First-principles data

| Crystal | Case | Functional | Shortest adsorbate–surface O–Ru distance (O of the adsorbate, Ru of the surface) [Å] | Δz of the precursor's Ru from the undisturbed layer's top heavy atom, positive above it [Å] | net QTAIM (Bader) charge of the adsorbed species [e] |
|---|---|---|---|---|---|
| bare Ru(0001) | RuO4 adsorbed on a full inhibitor layer of acetylacetone (enol) (bound by Hacac → C5H7O2* + ½ H2; 2.5 per nm²), less one molecule per cell,, 1.57 nm² cell | r²SCAN+rVV10 | 1.92 | -0.1 | -1.86 |